First-principles data

We ran r²SCAN on CuSCN (copper(I) thiocyanate) (space group P63mc, #186) and found that its Cu 3d orbital occupancy per atom is 9.7, its occupied Cu 3d band centre relative to the VBM is -2.06 eV, its C 2p orbital occupancy per atom is 2.2, its occupied C 2p band centre relative to the VBM is -5.88 eV, its N 2p orbital occupancy per atom is 3.7 and its occupied N 2p band centre relative to the VBM is -5.78 eV.